DFT results

amorphous InGaZnO4 (cooled at 3 K/ps), Ga atom (bonded to 4 O; 2.66 Å from the defect) at interstitial H (charge -1; as a hydroxyl; nearest metals Ga at 2.2 Å, In at 2.5 Å, Zn at 2.6 Å, Ga at 2.7 Å and Ga at 2.8 Å); r2SCAN meta-GGA (remark: not checked against measurements; a learned potential made the glass; it may ionize in a larger cell; metals trap two of the electrons, and in HSE06 such forms are almost never as stable as charge +1; includes a lasting rearrangement of the glass; without the cell's charged background, about 0.2 eV higher per unit of positive charge; with the core hole its sign may differ); initial-state Ga 1s core-level binding energy shift relative to the Ga average in the defect-free film -0.04 eV; Ga 1s BE shift (initial state only, same atom, defective minus pristine) 0.02 eV
amorphous Ga2O3, Ga atom (bonded to 4 O and 1 H; to 4 O without the defect; 1.86 Å from the defect) at interstitial H (charge -1; as H on metal; nearest metals Ga at 1.5 Å, Ga at 1.9 Å, Ga at 2.9 Å, Ga at 3.2 Å and Ga at 3.3 Å); r2SCAN meta-GGA (remark: not checked against measurements; a learned potential made the glass; usually not the lowest form at this charge; without the cell's charged background, about 0.2 eV higher per unit of positive charge; with the core hole its sign may differ); initial-state Ga 1s core-level binding energy shift relative to the Ga average in the defect-free film -0.13 eV; Ga 1s BE shift (initial state only, same atom, defective minus pristine) -0.06 eV